DFT results

With r²SCAN with a full core hole, we obtain for an O atom (neighbours Zn at 1.94 Å (which has 4 O), Zn at 1.98 Å (4 O), Zn at 2.00 Å (4 O), In at 2.16 Å (6 O)) in amorphous ternary oxide containing indium and zinc in a mole ratio of 1 to 2 (no defects, quench #3, broadening = 1 eV, energy calibrated to expt. ZnO peak) (remark: not checked against measurements; a learned potential made the glass) an O K-edge XAS peak cross-section (1st of 3 peaks) of 1.21 Mb, a maximum cross-section σ_max of O K-edge absorption peak 2 of 3 of 0.84 Mb and an O K-edge absorption cross section at the 3rd of 3 peaks of 0.45 Mb. With LAK with a full core hole on r²SCAN geometries, we obtain for an O atom (neighbours Zn at 1.93 Å (which has 4 O), Zn at 1.94 Å (4 O), Ga at 2.02 Å (5 O), In at 2.25 Å (6 O)) in amorphous InGaZnO_x (In/Ga/Zn molar ratio 5/1/6) (no defects, quench #6, broadening = 1 eV, energy calibrated to expt. ZnO peak) (remark: not checked against measurements; a learned potential made the glass) an O K-edge XAS peak cross-section (1st of 2 peaks) of 0.96 Mb and a maximum cross-section σ_max of O K-edge absorption peak 2 of 2 of 0.88 Mb. Calculations on the mean spectrum of 8 random O atoms in amorphous In-Ga-Zn oxide (In:Ga:Zn = 2:2:1) (defect-free, quenched sample 5, 1 eV broadening, energy scale calibrated to ZnO's measured peak) with r²SCAN with half a core hole (remark: not checked against measurements; a learned potential made the glass) yield a σ_peak of the O K-edge absorption (single peak) of 1.00 Mb. With r²SCAN with half a core hole, we obtain for the mean spectrum of 8 random O atoms in amorphous In-Ga oxide (In:Ga = 2:1) (defect-free, quenched sample 6, 1 eV broadening, energy scale calibrated to ZnO's measured peak) (remark: not checked against measurements; a learned potential made the glass) an O K-edge XAS peak cross-section (1st of 2 peaks) of 0.97 Mb and a maximum cross-section σ_max of O K-edge absorption peak 2 of 2 of 0.91 Mb.